Calculated properties

crystal & system & functional & remark & TS energy shift, covered minus clean surface, gas-referenced [eV] \\
\hline
the reaction AlH3(N(CH3)3)* → AlH2(N(CH3)3)* + H* on Mo(110) precovered with 2.9 (CH3)3CN per nm² & 1.75 nm² cell & RPBE//rev-vdW-DF2 & the clean surface's cell may differ in width & 2.02 \\
(CH$_{3}$)$_{3}$CNH$_{2}$* → CH$_{3}$C(CH$_{2}$)(CH$_{3}$)NH$_{2}$* + H* on ethylbenzene-precovered Ru(0001) (1.3 molecules/nm²) & 1.59 nm² cell, PhEt: ethylbenzene & RPBE//rev-vdW-DF2 & the clean surface's cell may differ in width & 0.56 \\